Relaxed structures from a DFT study of these cases, among others:
- the reaction Ni* + F* + H2(g) → NiH* + HF(g) at a top Ni atom (originally bonded to 5 F) on NiF2(110)
- the reaction NiH* + F* → Ni vacancy + NiHF(g) at a top Ni atom (originally bonded to 5 F) on NiF2(110)
- the reaction Ni* + 2 F* → Ni vacancy + NiF2(g) at a top Ni atom (originally bonded to 5 F) on NiF2(110)
- the reaction Ni* + 2 F* + H2(g) → Ni vacancy + NiHF(g) + HF(g) at a top Ni atom (originally bonded to 5 F) on NiF2(110)
- the vacancy left by removing a top Ni atom (originally bonded to 5 F) and 2 F on NiF2(110)
- the etch reaction NiF2(s) + H2(g) → NiHF(g) + HF(g) of bulk NiF2 (P42/mnm)
- the reaction Ni* + F* + SiH4(g) → NiH* + SiH3F(g) at a top Ni atom (originally bonded to 5 F) on NiF2(110)
- the reaction Ni* + 2 F* + SiH4(g) → Ni vacancy + NiHF(g) + SiH3F(g) at a top Ni atom (originally bonded to 5 F) on NiF2(110)

They can include metastable forms and reference structures, such as a clean host or a free molecule. Learned potentials proposed many of the starting structures, and made any amorphous part.

A slab (71 F, 1 H and 36 Ni atoms), relaxed in r2SCAN+rVV10 with the first 30 atoms held:
108
Lattice="11.2599 0 0 -3.6543 10.6504 0 0 0 30" pbc="T T F"
F 0.008 0.012 6.001
F 8.783 1.787 6
F 6.296 3.562 6.001
F 3.811 5.337 6.001
F 1.325 7.111 6
F -1.161 8.887 6.001
F 2.423 0.765 7.205
Ni 10.013 0.883 7.187
F 6.344 1 7.158
F -0.063 2.54 7.206
Ni 7.528 2.658 7.186
F 3.859 2.776 7.16
F 8.711 4.315 7.204
Ni 5.042 4.434 7.188
F 1.372 4.551 7.16
F 6.225 6.09 7.204
Ni 2.556 6.208 7.188
F -1.113 6.326 7.159
F 3.739 7.865 7.205
Ni 0.071 7.983 7.187
F 7.661 8.101 7.16
F 1.253 9.64 7.204
Ni -2.415 9.759 7.188
F 5.175 9.876 7.16
Ni 4.384 0.884 7.308
Ni 1.899 2.659 7.31
Ni -0.588 4.435 7.309
Ni 8.187 6.209 7.308
Ni 5.702 7.985 7.309
Ni 3.214 9.76 7.309
F 8.762 1.758 8.551
F 6.281 3.534 8.553
F 3.782 5.302 8.553
F 1.301 7.078 8.551
F -1.184 8.849 8.552
F 7.592 10.639 8.553
F 4.393 0.916 9.244
F -0.568 4.461 9.244
F 5.727 8.004 9.245
F 3.234 9.784 9.248
F 1.866 2.719 9.262
F 8.254 6.197 9.261
Ni 0.007 0.01 10.526
Ni 5.629 0.012 10.532
F 2.003 0.185 10.494
F 6.772 1.61 10.543
Ni 3.129 1.798 10.517
Ni 8.77 1.77 10.523
F -0.492 1.974 10.53
F 4.288 3.386 10.542
Ni 6.296 3.56 10.526
F 8.315 3.726 10.53
Ni 3.806 5.331 10.526
F 5.812 5.506 10.493
Ni 1.331 7.121 10.523
Ni 6.973 7.093 10.516
F 3.33 7.281 10.494
F 8.097 8.706 10.541
Ni -1.165 8.881 10.526
Ni 4.473 8.879 10.533
F 0.835 9.063 10.494
F 5.613 10.478 10.543
Ni 0.596 3.607 10.595
F 1.789 5.166 10.576
Ni -1.754 5.285 10.594
F -0.666 6.918 10.576
H -0.586 4.435 11.726
F 4.368 0.892 11.81
F 1.88 2.668 11.803
F 8.2 6.195 11.803
F 5.714 7.971 11.81
F 3.215 9.757 11.818
F 0.021 0.019 12.496
F 8.778 1.78 12.491
F 6.3 3.577 12.496
F 3.842 5.371 12.495
F 1.365 7.168 12.491
F -1.139 8.927 12.496
Ni -0.572 4.455 13.384
Ni 1.902 2.693 13.738
F 1.376 4.592 13.717
Ni 8.219 6.223 13.738
F -1.074 6.342 13.716
Ni 4.392 0.912 13.752
F -0.065 2.578 13.763
F 8.748 4.325 13.763
Ni 5.725 8.001 13.752
Ni 3.231 9.782 13.761
F 2.431 0.8 13.904
Ni 10.03 0.909 13.854
F 6.357 1.027 13.859
Ni 7.547 2.682 13.854
F 3.867 2.809 13.854
Ni 5.06 4.459 13.869
F 6.255 6.11 13.904
Ni 2.572 6.234 13.853
F 3.764 7.889 13.907
Ni 0.09 8.007 13.853
F 7.688 8.119 13.854
F 1.269 9.671 13.907
Ni -2.397 9.783 13.87
F 5.197 9.896 13.859
F 0.01 0.029 15.046
F 8.782 1.784 15.038
F 6.312 3.571 15.046
F 3.784 5.314 15.044
F 1.316 7.101 15.037
F -1.174 8.854 15.045

A slab (71 F, 1 H and 36 Ni atoms), relaxed in r2SCAN+rVV10 with the first 30 atoms held:
108
Lattice="11.2599 0 0 -3.6543 10.6504 0 0 0 30" pbc="T T F"
F 0.008 0.012 6.001
F 8.783 1.787 6
F 6.296 3.562 6.001
F 3.811 5.337 6.001
F 1.325 7.111 6
F -1.161 8.887 6.001
F 2.423 0.765 7.205
Ni 10.013 0.883 7.187
F 6.344 1 7.158
F -0.063 2.54 7.206
Ni 7.528 2.658 7.186
F 3.859 2.776 7.16
F 8.711 4.315 7.204
Ni 5.042 4.434 7.188
F 1.372 4.551 7.16
F 6.225 6.09 7.204
Ni 2.556 6.208 7.188
F -1.113 6.326 7.159
F 3.739 7.865 7.205
Ni 0.071 7.983 7.187
F 7.661 8.101 7.16
F 1.253 9.64 7.204
Ni -2.415 9.759 7.188
F 5.175 9.876 7.16
Ni 4.384 0.884 7.308
Ni 1.899 2.659 7.31
Ni -0.588 4.435 7.309
Ni 8.187 6.209 7.308
Ni 5.702 7.985 7.309
Ni 3.214 9.76 7.309
F 8.747 1.746 8.545
F 3.785 5.289 8.528
F 1.296 7.077 8.545
F 6.259 3.513 8.565
F -1.191 8.844 8.554
F 7.582 10.617 8.555
F -0.539 4.477 9.238
F 3.258 9.834 9.25
F 4.429 0.961 9.251
F 1.93 2.724 9.263
F 8.235 6.258 9.255
F 5.746 8.032 9.252
F 3.331 7.324 10.429
Ni 0.028 0.031 10.531
Ni 5.639 0.031 10.534
F 2.027 0.186 10.458
Ni 3.147 1.803 10.545
Ni 8.799 1.803 10.504
F -0.473 1.962 10.473
Ni 6.3 3.571 10.537
F 8.276 3.737 10.492
F 1.844 5.198 10.54
Ni 3.828 5.375 10.466
F 5.838 5.512 10.456
Ni 1.328 7.134 10.511
Ni 6.981 7.117 10.541
Ni -1.151 8.9 10.529
Ni 4.483 8.91 10.529
F 0.848 9.086 10.452
F 6.78 1.632 10.616
F 4.305 3.421 10.642
Ni 0.661 3.586 10.613
Ni -1.786 5.327 10.562
F -0.661 6.966 10.605
F 8.11 8.724 10.608
F 5.627 10.5 10.585
F 4.377 0.869 11.84
F -0.623 4.434 11.793
F 8.16 6.173 11.846
F 5.684 7.969 11.826
F 3.205 9.76 11.834
F 1.9 2.547 11.86
F 4.014 5.617 12.414
F 0.089 0.098 12.513
F 8.8 1.813 12.477
F 1.417 7.337 12.502
F -1.081 8.984 12.527
F 6.339 3.634 12.621
F 1.624 4.743 13.166
Ni 5.002 4.573 13.732
Ni 2.645 6.328 13.728
Ni 4.345 0.937 13.771
Ni 10.105 1 13.849
F -0.15 2.73 13.797
Ni 7.664 2.674 13.804
Ni 1.83 2.864 13.843
Ni 8.236 6.203 13.785
Ni 5.756 8.072 13.757
F 7.721 8.145 13.79
Ni 3.247 9.864 13.766
F 5.223 9.964 13.797
F 6.338 1.12 13.87
F 3.949 2.883 13.86
F -1.069 6.224 13.89
Ni 0.045 7.96 13.854
Ni -2.368 9.833 13.891
F 6.226 6.15 13.987
F 3.769 7.98 14.047
F 1.281 9.679 14.013
F 2.427 0.879 14.052
F 8.354 4.383 14.329
Ni 0.234 4.748 14.541
F 8.736 1.733 15.048
F 3.809 5.368 14.963
F 1.12 6.641 14.975
F -0.007 0.019 15.06
F -1.18 8.811 15.065
H 1.293 3.765 15.356

A slab (71 F, 1 H and 36 Ni atoms), relaxed in r2SCAN+rVV10 with the first 30 atoms held:
108
Lattice="11.2599 0 0 -3.6543 10.6504 0 0 0 30" pbc="T T F"
F 0.008 0.012 6.001
F 8.783 1.787 6
F 6.296 3.562 6.001
F 3.811 5.337 6.001
F 1.325 7.111 6
F -1.161 8.887 6.001
F 2.423 0.765 7.205
Ni 10.013 0.883 7.187
F 6.344 1 7.158
F -0.063 2.54 7.206
Ni 7.528 2.658 7.186
F 3.859 2.776 7.16
F 8.711 4.315 7.204
Ni 5.042 4.434 7.188
F 1.372 4.551 7.16
F 6.225 6.09 7.204
Ni 2.556 6.208 7.188
F -1.113 6.326 7.159
F 3.739 7.865 7.205
Ni 0.071 7.983 7.187
F 7.661 8.101 7.16
F 1.253 9.64 7.204
Ni -2.415 9.759 7.188
F 5.175 9.876 7.16
Ni 4.384 0.884 7.308
Ni 1.899 2.659 7.31
Ni -0.588 4.435 7.309
Ni 8.187 6.209 7.308
Ni 5.702 7.985 7.309
Ni 3.214 9.76 7.309
F 6.27 3.522 8.549
F 3.776 5.301 8.542
F -1.183 8.842 8.541
F 7.585 10.623 8.549
F 8.756 1.751 8.553
F 1.3 7.078 8.574
F 4.416 0.914 9.245
F 8.242 6.254 9.25
F 5.718 8.024 9.247
F 1.922 2.726 9.251
F -0.546 4.493 9.257
F 3.239 9.79 9.251
F 2.007 0.198 10.443
F 5.823 5.513 10.443
Ni 0.006 0.027 10.524
Ni 5.641 0.015 10.538
Ni 3.154 1.793 10.518
Ni 8.79 1.797 10.533
F -0.475 1.968 10.485
Ni 6.312 3.565 10.523
F 8.303 3.74 10.482
Ni 3.831 5.339 10.496
Ni 6.961 7.115 10.518
F 3.32 7.291 10.516
Ni -1.165 8.907 10.496
Ni 4.472 8.891 10.538
F 0.848 9.057 10.516
F 6.782 1.611 10.571
F 4.307 3.392 10.562
Ni 0.654 3.582 10.583
F 1.828 5.185 10.625
Ni -1.796 5.331 10.583
F -0.661 6.963 10.625
Ni 1.327 7.115 10.555
F 8.097 8.725 10.561
F 5.611 10.488 10.572
F 4.368 0.859 11.825
F 1.912 2.619 11.808
F 8.145 6.21 11.808
F 5.682 7.961 11.826
F 3.198 9.732 11.834
F -0.594 4.426 11.865
F 0.043 0.075 12.501
F 8.811 1.828 12.503
F 6.346 3.615 12.5
F 3.978 5.43 12.461
F -1.128 9.076 12.461
F 1.402 7.22 12.639
F 1.559 4.628 13.621
F -1.1 6.527 13.624
Ni 1.929 2.717 13.748
Ni 2.708 6.185 13.747
Ni 8.232 6.256 13.749
Ni -0.002 8.121 13.747
Ni 4.408 0.932 13.766
F 6.365 1.045 13.823
F 3.913 2.83 13.815
Ni 5.737 8.024 13.766
F 7.693 8.169 13.816
Ni 3.262 9.825 13.765
F 5.21 9.911 13.821
Ni 10.055 0.962 13.876
F 0.01 2.559 13.876
Ni 7.588 2.723 13.876
F 8.705 4.39 13.878
Ni 5.127 4.458 13.875
Ni -2.42 9.846 13.875
F 2.461 0.817 13.974
Ni -0.503 4.553 13.991
F 6.261 6.144 13.974
F 3.736 7.905 14.003
F 1.292 9.651 14.001
F 3.82 5.351 15.029
F -1.151 8.902 15.03
F 8.75 1.743 15.06
F 6.292 3.526 15.076
F 7.58 10.646 15.076
H -0.327 4.799 15.493

A slab (71 F, 1 H and 36 Ni atoms, net moment 4 μB), relaxed in r2SCAN+rVV10 with the first 30 atoms held:
108
Lattice="11.2599 0 0 -3.6543 10.6504 0 0 0 30" pbc="T T F"
F 0.008 0.012 6.001
F 8.783 1.787 6
F 6.296 3.562 6.001
F 3.811 5.337 6.001
F 1.325 7.111 6
F -1.161 8.887 6.001
F 2.423 0.765 7.205
Ni 10.013 0.883 7.187
F 6.344 1 7.158
F -0.063 2.54 7.206
Ni 7.528 2.658 7.186
F 3.859 2.776 7.16
F 8.711 4.315 7.204
Ni 5.042 4.434 7.188
F 1.372 4.551 7.16
F 6.225 6.09 7.204
Ni 2.556 6.208 7.188
F -1.113 6.326 7.159
F 3.739 7.865 7.205
Ni 0.071 7.983 7.187
F 7.661 8.101 7.16
F 1.253 9.64 7.204
Ni -2.415 9.759 7.188
F 5.175 9.876 7.16
Ni 4.384 0.884 7.308
Ni 1.899 2.659 7.31
Ni -0.588 4.435 7.309
Ni 8.187 6.209 7.308
Ni 5.702 7.985 7.309
Ni 3.214 9.76 7.309
F 6.271 3.533 8.54
F 1.305 7.073 8.543
F -1.184 8.853 8.549
F 8.76 1.756 8.552
F 3.787 5.306 8.57
F 7.589 10.631 8.551
F 4.413 0.925 9.245
F 5.71 8.003 9.247
F 1.911 2.715 9.254
F -0.557 4.473 9.259
F 8.216 6.215 9.253
F 3.23 9.776 9.25
Ni 0.007 0.009 10.528
Ni 5.635 0.012 10.535
F 2.008 0.194 10.486
F 6.784 1.602 10.538
Ni 3.148 1.794 10.521
Ni 8.792 1.78 10.53
F -0.473 1.956 10.513
Ni 6.31 3.55 10.493
F 8.3 3.724 10.504
Ni 3.811 5.335 10.546
F 5.799 5.499 10.521
Ni 1.309 7.12 10.498
Ni 6.957 7.102 10.52
F 3.325 7.274 10.528
F 8.091 8.707 10.544
Ni -1.17 8.895 10.524
Ni 4.467 8.882 10.536
F 0.834 9.072 10.476
F 5.608 10.474 10.549
F 4.301 3.4 10.58
Ni 0.649 3.578 10.589
F 1.827 5.178 10.609
Ni -1.801 5.323 10.593
F -0.681 6.951 10.558
F 4.389 0.901 11.826
F 1.941 2.665 11.819
F 8.137 6.205 11.821
F 5.685 7.955 11.823
F 3.203 9.739 11.831
F -0.568 4.45 11.874
F 0.021 0 12.501
F 8.788 1.768 12.501
F 6.329 3.539 12.464
F 1.339 7.232 12.462
F -1.14 8.976 12.501
F 3.875 5.389 12.635
Ni 2.472 6.313 13.749
F -1.129 6.451 13.729
Ni 4.403 0.92 13.766
F -0.007 2.496 13.784
Ni 1.9 2.683 13.758
F 8.641 4.344 13.803
Ni 5.172 4.388 13.767
F 1.565 4.599 13.83
Ni 8.217 6.222 13.765
Ni 5.734 8.018 13.756
Ni 3.228 9.783 13.772
F 2.458 0.802 13.925
Ni 10.05 0.908 13.871
F 6.364 1.03 13.862
Ni 7.595 2.663 13.871
F 3.898 2.856 13.91
Ni 0.041 8.043 13.869
F 7.674 8.118 13.864
F 1.271 9.68 13.926
Ni -2.404 9.794 13.882
F 5.181 9.888 13.854
F 6.189 6.096 13.982
F 3.759 7.849 13.959
Ni -0.565 4.472 14.05
F 6.269 3.544 15.04
F 1.354 7.147 15.015
F 8.766 1.728 15.064
F -1.167 8.921 15.082
F 7.59 10.623 15.071
H -0.53 4.503 15.574

A slab (71 F, 1 H and 36 Ni atoms), relaxed in r2SCAN+rVV10 with the first 30 atoms held:
108
Lattice="11.2599 0 0 -3.6543 10.6504 0 0 0 30" pbc="T T F"
F 0.008 0.012 6.001
F 8.783 1.787 6
F 6.296 3.562 6.001
F 3.811 5.337 6.001
F 1.325 7.111 6
F -1.161 8.887 6.001
F 2.423 0.765 7.205
Ni 10.013 0.883 7.187
F 6.344 1 7.158
F -0.063 2.54 7.206
Ni 7.528 2.658 7.186
F 3.859 2.776 7.16
F 8.711 4.315 7.204
Ni 5.042 4.434 7.188
F 1.372 4.551 7.16
F 6.225 6.09 7.204
Ni 2.556 6.208 7.188
F -1.113 6.326 7.159
F 3.739 7.865 7.205
Ni 0.071 7.983 7.187
F 7.661 8.101 7.16
F 1.253 9.64 7.204
Ni -2.415 9.759 7.188
F 5.175 9.876 7.16
Ni 4.384 0.884 7.308
Ni 1.899 2.659 7.31
Ni -0.588 4.435 7.309
Ni 8.187 6.209 7.308
Ni 5.702 7.985 7.309
Ni 3.214 9.76 7.309
F 11.248 -0.001 8.542
F 6.291 3.539 8.541
F 3.798 5.32 8.549
F -1.172 8.869 8.549
F 8.768 1.767 8.575
F 1.311 7.092 8.553
F 4.397 0.886 9.246
F 5.699 7.997 9.247
F 1.869 2.656 9.252
F -0.601 4.415 9.258
F 8.194 6.18 9.251
F 3.223 9.77 9.251
F 2.002 0.163 10.529
F 6.778 1.597 10.549
Ni 3.138 1.772 10.518
F 4.275 3.374 10.474
Ni 6.267 3.547 10.497
F 1.796 5.148 10.516
Ni 3.787 5.322 10.525
F 5.792 5.496 10.529
F -0.686 6.92 10.516
Ni 1.309 7.09 10.534
Ni 6.946 7.094 10.518
F 3.317 7.277 10.538
F 8.092 8.689 10.474
Ni -1.168 8.86 10.524
Ni 4.458 8.873 10.539
F 0.834 9.05 10.538
F 5.598 10.479 10.55
Ni 1.973 10.647 10.538
Ni 7.609 10.63 10.497
Ni 8.77 1.77 10.558
F -0.501 1.926 10.598
Ni 0.636 3.556 10.585
F 8.272 3.702 10.598
Ni -1.815 5.306 10.585
F 4.405 0.91 11.827
F 1.942 2.662 11.81
F 8.175 6.251 11.81
F 5.719 8.012 11.827
F 3.235 9.786 11.834
F -0.578 4.447 11.867
F 6.144 3.491 12.464
F 3.778 5.304 12.503
F 1.314 7.096 12.505
F -1.181 8.846 12.503
F 7.596 10.494 12.464
F 8.715 1.692 12.644
F -0.053 2.375 13.654
F 8.552 4.271 13.654
F 2.414 0.733 13.846
Ni 10.111 0.78 13.752
Ni 4.369 0.875 13.769
Ni 1.876 2.644 13.751
Ni 7.398 2.717 13.751
F 6.197 6.072 13.845
Ni 8.18 6.183 13.751
Ni 5.698 7.968 13.769
Ni 3.19 9.724 13.767
Ni 4.982 4.444 13.879
F 1.407 4.514 13.856
Ni 2.522 6.179 13.878
F -1.16 6.346 13.856
Ni 0.054 7.941 13.878
F 3.743 7.854 13.851
F 1.242 9.64 13.851
Ni -2.385 9.705 13.879
F 6.372 0.996 13.983
F 3.847 2.759 13.951
Ni -0.642 4.357 13.998
F 7.649 8.085 13.95
F 5.162 9.901 13.983
F 6.274 3.533 15.035
F 7.593 10.632 15.035
F 3.805 5.359 15.081
F 1.347 7.142 15.062
F -1.138 8.889 15.081
H -0.796 4.141 15.506

A slab (71 F, 1 H and 36 Ni atoms, net moment 2 μB), relaxed in r2SCAN+rVV10 with the first 30 atoms held:
108
Lattice="11.2599 0 0 -3.6543 10.6504 0 0 0 30" pbc="T T F"
F 0.008 0.012 6.001
F 8.783 1.787 6
F 6.296 3.562 6.001
F 3.811 5.337 6.001
F 1.325 7.111 6
F -1.161 8.887 6.001
F 2.423 0.765 7.205
Ni 10.013 0.883 7.187
F 6.344 1 7.158
F -0.063 2.54 7.206
Ni 7.528 2.658 7.186
F 3.859 2.776 7.16
F 8.711 4.315 7.204
Ni 5.042 4.434 7.188
F 1.372 4.551 7.16
F 6.225 6.09 7.204
Ni 2.556 6.208 7.188
F -1.113 6.326 7.159
F 3.739 7.865 7.205
Ni 0.071 7.983 7.187
F 7.661 8.101 7.16
F 1.253 9.64 7.204
Ni -2.415 9.759 7.188
F 5.175 9.876 7.16
Ni 4.384 0.884 7.308
Ni 1.899 2.659 7.31
Ni -0.588 4.435 7.309
Ni 8.187 6.209 7.308
Ni 5.702 7.985 7.309
Ni 3.214 9.76 7.309
F 8.758 1.754 8.555
F 6.273 3.529 8.556
F 3.791 5.306 8.553
F 1.303 7.083 8.551
F -1.182 8.858 8.556
F 7.591 10.628 8.556
F 1.92 2.684 9.249
F -0.571 4.463 9.241
F 5.722 8.008 9.25
F 3.232 9.786 9.249
F 4.397 0.912 9.251
F 8.209 6.232 9.25
Ni 0.003 0.006 10.534
Ni 5.632 0.011 10.538
F 2.004 0.188 10.515
Ni 3.145 1.789 10.545
Ni 8.78 1.781 10.533
F -0.48 1.952 10.504
Ni 0.659 3.56 10.528
Ni 6.299 3.56 10.534
F 8.298 3.729 10.507
F 1.809 5.161 10.55
Ni -1.815 5.329 10.544
Ni 3.808 5.332 10.526
F 5.809 5.508 10.512
Ni 1.321 7.108 10.524
Ni 6.958 7.105 10.539
F 3.323 7.281 10.505
Ni -1.162 8.888 10.534
Ni 4.466 8.881 10.537
F 0.839 9.059 10.51
F 6.776 1.609 10.563
F 4.295 3.384 10.565
F -0.679 6.939 10.561
F 8.098 8.707 10.564
F 5.607 10.48 10.56
F 4.375 0.882 11.827
F 1.892 2.684 11.83
F -0.575 4.425 11.805
F 8.189 6.198 11.83
F 5.697 7.971 11.825
F 3.206 9.75 11.825
F 0.018 0.034 12.513
F 8.797 1.798 12.512
F 6.336 3.606 12.515
F 3.809 5.355 12.508
F 1.348 7.126 12.507
F -1.132 8.927 12.514
Ni 4.365 0.935 13.766
Ni 1.87 2.829 13.767
F 3.849 2.843 13.841
Ni -0.413 4.456 13.804
H 1.303 4.499 13.847
Ni 8.252 6.203 13.768
F -1.023 6.317 13.839
Ni 5.725 7.987 13.763
Ni 3.217 9.777 13.763
F 2.403 0.864 13.917
Ni 10.017 0.89 13.88
F 6.342 1.035 13.853
F -0.063 2.565 13.932
Ni 7.57 2.692 13.879
F 8.828 4.33 13.937
Ni 5.065 4.46 13.873
F 6.27 6.101 13.926
Ni 2.536 6.189 13.852
F 3.743 7.86 13.904
Ni 0.092 8.008 13.872
F 7.702 8.105 13.852
F 1.254 9.679 13.923
Ni -2.392 9.803 13.877
F 5.182 9.877 13.858
F 3.743 5.281 15.044
F 1.306 7.05 15.049
F 8.755 1.74 15.069
F 6.303 3.565 15.058
F -1.162 8.881 15.056
F 7.589 10.631 15.065

A slab (71 F, 1 H and 36 Ni atoms, net moment 4 μB), relaxed in r2SCAN+rVV10 with the first 30 atoms held:
108
Lattice="11.2599 0 0 -3.6543 10.6504 0 0 0 30" pbc="T T F"
F 0.008 0.012 6.001
F 8.783 1.787 6
F 6.296 3.562 6.001
F 3.811 5.337 6.001
F 1.325 7.111 6
F -1.161 8.887 6.001
F 2.423 0.765 7.205
Ni 10.013 0.883 7.187
F 6.344 1 7.158
F -0.063 2.54 7.206
Ni 7.528 2.658 7.186
F 3.859 2.776 7.16
F 8.711 4.315 7.204
Ni 5.042 4.434 7.188
F 1.372 4.551 7.16
F 6.225 6.09 7.204
Ni 2.556 6.208 7.188
F -1.113 6.326 7.159
F 3.739 7.865 7.205
Ni 0.071 7.983 7.187
F 7.661 8.101 7.16
F 1.253 9.64 7.204
Ni -2.415 9.759 7.188
F 5.175 9.876 7.16
Ni 4.384 0.884 7.308
Ni 1.899 2.659 7.31
Ni -0.588 4.435 7.309
Ni 8.187 6.209 7.308
Ni 5.702 7.985 7.309
Ni 3.214 9.76 7.309
F 8.758 1.753 8.555
F 6.274 3.529 8.556
F 3.789 5.304 8.552
F 1.301 7.08 8.551
F -1.184 8.854 8.556
F 7.589 10.628 8.556
F 4.403 0.916 9.249
F 1.926 2.688 9.246
F -0.568 4.469 9.247
F 8.211 6.238 9.25
F 5.724 8.015 9.249
F 3.236 9.791 9.248
Ni 0.005 0.011 10.535
Ni 5.635 0.013 10.538
F 2.005 0.192 10.503
Ni 3.151 1.789 10.544
Ni 8.783 1.785 10.534
F -0.477 1.959 10.498
Ni 0.669 3.558 10.525
Ni 6.302 3.564 10.534
F 8.303 3.735 10.504
Ni -1.818 5.338 10.545
Ni 3.812 5.335 10.525
F 5.811 5.512 10.502
Ni 1.323 7.112 10.524
Ni 6.956 7.111 10.538
F 3.324 7.284 10.497
Ni -1.161 8.894 10.534
Ni 4.466 8.884 10.537
F 0.841 9.06 10.502
F 6.78 1.613 10.569
F 4.299 3.387 10.568
F 1.811 5.163 10.554
F -0.679 6.942 10.568
F 8.098 8.712 10.569
F 5.609 10.484 10.565
F 4.375 0.876 11.826
F 1.893 2.677 11.824
F -0.566 4.43 11.82
F 8.181 6.2 11.827
F 5.692 7.971 11.824
F 3.204 9.747 11.824
F 0.025 0.05 12.512
F 8.812 1.817 12.512
F 6.346 3.619 12.512
F 3.82 5.365 12.505
F 1.345 7.127 12.504
F -1.125 8.95 12.511
Ni 4.372 0.935 13.766
F 6.349 1.039 13.844
Ni 1.893 2.848 13.762
F 3.871 2.845 13.823
Ni -0.409 4.486 13.756
H 1.384 4.51 13.809
Ni 2.52 6.161 13.848
Ni 8.235 6.22 13.767
F -1.054 6.354 13.819
Ni 5.714 7.997 13.764
F 7.692 8.121 13.843
Ni 3.219 9.779 13.764
F 5.182 9.888 13.849
F 2.411 0.872 13.927
Ni 10.026 0.905 13.882
Ni 7.574 2.701 13.878
F 8.826 4.347 13.928
Ni 5.071 4.466 13.872
F 6.26 6.113 13.935
F 3.734 7.861 13.912
Ni 0.091 8.019 13.87
F 1.26 9.68 13.935
Ni -2.39 9.815 13.879
F -0.036 2.57 13.96
F 3.745 5.278 15.043
F 1.282 7.021 15.042
F 8.759 1.751 15.069
F 6.309 3.571 15.058
F -1.162 8.892 15.057
F 7.584 10.63 15.068

A molecule (1 F, 1 H and 1 Ni atoms), relaxed in r2SCAN+rVV10:
3
pbc="F F F"
Ni 0.256 -0.006 0.609
H -0.376 -1.122 0.01
F 0.121 1.128 -0.619
